Simulation summary

DFT (PBEsol) run on Mn7Ru intermetallic (Im-3m) finished: E_f = 0.16 eV atom⁻¹
SevenNet-l3i5 (machine-learned potential) run on Cu2HgSiO4 (Pmn21) finished: E_f = -1.16 eV atom⁻¹
DFT (PBEsol) run on TaRuP (tantalum ruthenium phosphide) (Pnma) finished: E_f = -0.86 eV atom⁻¹
BEEF-vdW run on In4GaP4Bi (R3m) (remark: doubtful: it includes the strain energy of another functional's geometry) finished: E_f = -0.14 eV atom⁻¹
optB88-vdW run on Ca2Pt6Si (calcium platinum silicide) (C2/m) (remark: doubtful: it includes the strain energy of another functional's geometry) finished: E_f = -0.83 eV atom⁻¹
DFT (r2SCAN) run on SrCu2SiTe4 (I222) finished: E_f = -0.51 eV atom⁻¹
rSCAN run on Sr2CN2H2 (P-3m1) finished: E_f = -0.84 eV atom⁻¹
MS2 run on Y2AlCo3 intermetallic (R-3m) finished: E_f = -0.23 eV atom⁻¹